First-principles data

full-Heusler AlCo2Mn, (001) plane strained biaxially by +1.6% / DFT-PBEsol / mean atomic volume 11.3 Å³ per atom
Al3PAsSb in P3m1, no. 156 / DFT-r2SCAN / mean atomic volume 24.1 Å³ per atom